DFT results

Ti2NbFe3 in P4/mmm / r2SCAN / mean atoms-in-molecules (AIM) basin volume for Ti: 10.3 Å3 / mean atoms-in-molecules (AIM) basin volume for Nb: 14.4 Å3 / mean atoms-in-molecules (AIM) basin volume for Fe: 16.1 Å3
Y2PtGe3 in Fmmm / r2SCAN / mean atoms-in-molecules (AIM) basin volume for Y: 16.0 Å3 / mean atoms-in-molecules (AIM) basin volume for Pt: 26.9 Å3 / mean atoms-in-molecules (AIM) basin volume for Ge: 21.8 Å3
TiCuSiP in P4/nmm / r2SCAN / mean atoms-in-molecules (AIM) basin volume for Ti: 9.7 Å3 / mean atoms-in-molecules (AIM) basin volume for Cu: 10.8 Å3 / mean atoms-in-molecules (AIM) basin volume for Si: 16.1 Å3 / mean atoms-in-molecules (AIM) basin volume for P: 17.8 Å3
Sr2Pd5As4 in Fmmm / r2SCAN / mean atoms-in-molecules (AIM) basin volume for Sr: 20.0 Å3 / mean atoms-in-molecules (AIM) basin volume for Pd: 20.5 Å3 / mean atoms-in-molecules (AIM) basin volume for As: 21.0 Å3
LaTa2Ir2 in I4/mmm / r2SCAN / mean atoms-in-molecules (AIM) basin volume for La: 21.7 Å3 / mean atoms-in-molecules (AIM) basin volume for Ta: 15.6 Å3 / mean atoms-in-molecules (AIM) basin volume for Ir: 26.7 Å3
Mg3Pd4 in R-3 / r2SCAN / mean atoms-in-molecules (AIM) basin volume for Mg: 5.4 Å3 / mean atoms-in-molecules (AIM) basin volume for Pd: 23.0 Å3
Ca8Mg2Ni in C2/m / r2SCAN / mean atoms-in-molecules (AIM) basin volume for Ca: 21.1 Å3 / mean atoms-in-molecules (AIM) basin volume for Mg: 70.9 Å3 / mean atoms-in-molecules (AIM) basin volume for Ni: 63.0 Å3
Mn3RhTe8 in R-3m / r²SCAN+rVV10 / mean atoms-in-molecules (AIM) basin volume for Mn: 12.1 Å3 / mean atoms-in-molecules (AIM) basin volume for Rh: 17.2 Å3 / mean atoms-in-molecules (AIM) basin volume for Te: 33.2 Å3
YNi2P2 in P4/nmm / r2SCAN / mean atoms-in-molecules (AIM) basin volume for Y: 13.9 Å3 / mean atoms-in-molecules (AIM) basin volume for Ni: 11.9 Å3 / mean atoms-in-molecules (AIM) basin volume for P: 16.6 Å3
Tm2Fe3Si5 in P4/mnc / r2SCAN / mean atoms-in-molecules (AIM) basin volume for Tm: 14.0 Å3 / mean atoms-in-molecules (AIM) basin volume for Fe: 12.6 Å3 / mean atoms-in-molecules (AIM) basin volume for Si: 15.2 Å3
NiRu2B2 in P4/mbm / r2SCAN / mean atoms-in-molecules (AIM) basin volume for Ni: 9.2 Å3 / mean atoms-in-molecules (AIM) basin volume for Ru: 12.6 Å3 / mean atoms-in-molecules (AIM) basin volume for B: 6.9 Å3
Y2GaSi in Amm2 / r2SCAN / mean atoms-in-molecules (AIM) basin volume for Y: 17.5 Å3 / mean atoms-in-molecules (AIM) basin volume for Ga: 27.1 Å3 / mean atoms-in-molecules (AIM) basin volume for Si: 29.1 Å3
Cu3TiO4 in Pnnm / r²SCAN+U / mean atoms-in-molecules (AIM) basin volume for Cu: 13.5 Å3 / mean atoms-in-molecules (AIM) basin volume for Ti: 6.8 Å3 / mean atoms-in-molecules (AIM) basin volume for O: 11.6 Å3
SrAg2FeF8 in P2/m / r²SCAN+U / mean atoms-in-molecules (AIM) basin volume for Ag: 17.3 Å3 / mean atoms-in-molecules (AIM) basin volume for Sr: 16.9 Å3 / mean atoms-in-molecules (AIM) basin volume for Fe: 7.4 Å3 / mean atoms-in-molecules (AIM) basin volume for F: 13.9 Å3
ErMn6Sn6 in P6/mmm / r2SCAN / mean atoms-in-molecules (AIM) basin volume for Er: 17.0 Å3 / mean atoms-in-molecules (AIM) basin volume for Mn: 14.3 Å3 / mean atoms-in-molecules (AIM) basin volume for Sn: 24.4 Å3
TaNb3W4 in Pmmm / r2SCAN / mean atoms-in-molecules (AIM) basin volume for Ta: 14.9 Å3 / mean atoms-in-molecules (AIM) basin volume for Nb: 14.3 Å3 / mean atoms-in-molecules (AIM) basin volume for W: 19.2 Å3
Sr3In4Sn2 in C2/m / r2SCAN / mean atoms-in-molecules (AIM) basin volume for Sr: 21.4 Å3 / mean atoms-in-molecules (AIM) basin volume for In: 32.9 Å3 / mean atoms-in-molecules (AIM) basin volume for Sn: 42.2 Å3
Mn3Zn7 in C2/m / r2SCAN / mean atoms-in-molecules (AIM) basin volume for Mn: 13.0 Å3 / mean atoms-in-molecules (AIM) basin volume for Zn: 14.4 Å3
SrCaPtAl in R3m / r²SCAN+rVV10 / mean atoms-in-molecules (AIM) basin volume for Sr: 30.6 Å3 / mean atoms-in-molecules (AIM) basin volume for Ca: 31.2 Å3 / mean atoms-in-molecules (AIM) basin volume for Pt: 47.0 Å3 / mean atoms-in-molecules (AIM) basin volume for Al: 16.1 Å3
Ti4Nb2C3As3 in C2/c / r2SCAN / mean atoms-in-molecules (AIM) basin volume for Ti: 9.0 Å3 / mean atoms-in-molecules (AIM) basin volume for Nb: 12.5 Å3 / mean atoms-in-molecules (AIM) basin volume for C: 13.3 Å3 / mean atoms-in-molecules (AIM) basin volume for As: 20.8 Å3
HgMn3O7 in R-3 / r²SCAN+U / mean atoms-in-molecules (AIM) basin volume for Hg: 21.3 Å3 / mean atoms-in-molecules (AIM) basin volume for Mn: 6.8 Å3 / mean atoms-in-molecules (AIM) basin volume for O: 13.1 Å3
SrIrPdGaSn in P4/nmm / r2SCAN / mean atoms-in-molecules (AIM) basin volume for Sr: 18.3 Å3 / mean atoms-in-molecules (AIM) basin volume for Ir: 23.8 Å3 / mean atoms-in-molecules (AIM) basin volume for Pd: 24.7 Å3 / mean atoms-in-molecules (AIM) basin volume for Ga: 14.9 Å3 / mean atoms-in-molecules (AIM) basin volume for Sn: 23.1 Å3
Ni24Pt5 in I-43m / r2SCAN / mean atoms-in-molecules (AIM) basin volume for Ni: 10.4 Å3 / mean atoms-in-molecules (AIM) basin volume for Pt: 16.7 Å3
C7H6Cl2OS in P212121 / r²SCAN+rVV10 / mean atoms-in-molecules (AIM) basin volume for C: 10.7 Å3 / mean atoms-in-molecules (AIM) basin volume for H: 6.2 Å3 / mean atoms-in-molecules (AIM) basin volume for O: 17.8 Å3 / mean atoms-in-molecules (AIM) basin volume for S: 15.5 Å3 / mean atoms-in-molecules (AIM) basin volume for Cl: 30.3 Å3